Calculated properties

Compound & Space group & Theory & Theoretical widest gap in the density of states around E_F [eV] & Theoretical energy gap between occupied and unoccupied states [eV] \\
\hline
CaMnCl₆ & C2, no. 5 & DFT-LDA & 1.115 & 1.115 \\